First-principles data

HSE06 hybrid DFT run on Na2Zn7Al (space group P-4m2) finished: density of states within about 0.2 eV of the Fermi level = 0.390 states/eV per atom